Simulation summary

scheelite-type yttrium vanadate [I4₁/a, no. 88], mobile holes (h⁺) | HSE06+SOC | Seebeck coefficient α for a doping density of 1e+18/cm³ at 600 K 815 uV/K | Seebeck coefficient α for a doping density of 1e+19/cm³ at 600 K 617 uV/K | Seebeck coefficient α for a doping density of 1e+20/cm³ at 600 K 419 uV/K | Seebeck coefficient α for a doping density of 1e+21/cm³ at 600 K 226 uV/K